Simulation summary

magnesium oxide (MgO), osmium-for-magnesium substitution (Os_Mg), charge -1, spin 1/2, about D4h symmetry, nucleus: Mg with 6 O at 2.07 to 2.16 Å, 2.94 Å from the atom with the most spin, mean of 8 alike | PBEsol on HSE06 geometries (remark: the isotropic part lacks core polarization) | isotropic ²⁵Mg hyperfine coupling a -3.36 MHz | axial ²⁵Mg hyperfine coupling b (A∥ = a + 2b) -0.15 MHz
4H-silicon carbide, boron-magnesium pair (B_Si–Mg_Si), 4H polytype, charge -2, spin 1/2, on the quasi-cubic site of Si and the quasi-cubic site of Si, about C1 symmetry, nucleus: Mg with 4 C at 2.07 to 2.20 Å, part of the defect, 2.2 Å from the atom with the most spin | DD-PBE0 on HSE06 geometries (remark: the isotropic part lacks core polarization) | isotropic ²⁵Mg hyperfine coupling a 0.35 MHz | axial ²⁵Mg hyperfine coupling b (A∥ = a + 2b) -3.33 MHz